Computed values

| compound | space group | case | functional | remark | result |
|---|---|---|---|---|---|
| Ge3Si3N8 | C2 | +3.6% uniaxial strain along [100], other dimensions held | PET-OMat-S (machine-learned potential) | - | E$_{strained}$ − E$_{unstrained}$ 17.34 meV/atom; longitudinal stress in uniaxial tension (+) or compression (−) 14.08 GPa |
| C1 Ge3 Si8 | Cm, No. 8 | -3% uniaxial deformation along [100] | PET-OMAD-S (machine-learned potential) | - | E$_{strained}$ − E$_{unstrained}$ 4.786 meV/atom; longitudinal stress in uniaxial tension (+) or compression (−) -2.557 GPa |
| MoTe2 | - | sheet, +3% biaxial strain in its plane | BLYP | - | E$_{strained}$ − E$_{unstrained}$ 19.04 meV/atom; mean in-plane 2D stress (positive = tensile) 2.491 N/m |
| CsCl-type RuSi | Pm$\bar{3}$m, No. 221 | -4.5% uniaxial deformation along [001] | PET-MAD-S 1.6 (machine-learned potential) | - | E$_{strained}$ − E$_{unstrained}$ 33.15 meV/atom; longitudinal stress in uniaxial tension (+) or compression (−) -19.64 GPa |
| Br6 Cd1 Cs2 Pb1 | P4/mmm, No. 123 | -1.5% (100) biaxial strain | PET-MAD-S 1.6 (machine-learned potential) | - | E$_{strained}$ − E$_{unstrained}$ 3.172 meV/atom; direction-averaged in-plane stress σ$_{ip}$ (positive for tension) -0.917 GPa |
| TiO$_2$-II | - | +0.5% uniaxial deformation along [001] | GFN1-xTB (tight binding) | - | E$_{strained}$ − E$_{unstrained}$ 0.164 meV/atom; longitudinal stress in uniaxial tension (+) or compression (−) 1.131 GPa |
| Al1 In1 N1 Sb1 | R3m, No. 160 | +2% (0001) biaxial strain | MACE-MPA-0 (machine-learned potential) | - | E$_{strained}$ − E$_{unstrained}$ 4.311 meV/atom; direction-averaged in-plane stress σ$_{ip}$ (positive for tension) 1.567 GPa |
| Zn2SSe | P63mc | +3% biaxial strain in the (0001) plane, other dimensions held | Stillinger-Weber (force field) | - | E$_{strained}$ − E$_{unstrained}$ 20.41 meV/atom; direction-averaged in-plane stress σ$_{ip}$ (positive for tension) 4.901 GPa |
| C1 Si1 | Amm2, No. 38 | (001)-plane biaxial strain: +3%, cell clamped out of plane | Tersoff (force field) | - | E$_{strained}$ − E$_{unstrained}$ 28.00 meV/atom; direction-averaged in-plane stress σ$_{ip}$ (positive for tension) 13.02 GPa |
| Ba2 O9 Sr1 Ti3 | Pm, No. 6 | +1.6% (001) biaxial strain | rigid-ion Morse (force field) | doubtful | E$_{strained}$ − E$_{unstrained}$ 4.295 meV/atom; direction-averaged in-plane stress σ$_{ip}$ (positive for tension) 3.328 GPa |
| Co1 Cu2 Ni2 | R3m, No. 160 | -0.5% (0001) biaxial strain | MACE-MPA-0 (machine-learned potential) | - | E$_{strained}$ − E$_{unstrained}$ 0.665 meV/atom; direction-averaged in-plane stress σ$_{ip}$ (positive for tension) -1.918 GPa |
| Al1 In3 O6 | R3, No. 146 | (11$\bar{2}$0)-plane biaxial strain: +1.5%, cell clamped out of plane | r²SCAN | - | E$_{strained}$ − E$_{unstrained}$ 5.733 meV/atom; direction-averaged in-plane stress σ$_{ip}$ (positive for tension) 5.712 GPa |